DFT results

ωB97M-V/SMD//B3LYP-D4 with no outer waters predicts that [VO(NH3)(H2O)4]²⁺(aq) (octahedral coordination, spin doublet) has a Wiberg bond index between V and coordinated ammonia of 0.43, a Wiberg bond order between V and the oxo ligand of 2.17, a lowest V–O(H2O) WBI of 0.17 and a highest Wiberg bond index (WBI) between V and a coordinated water molecule of 0.34.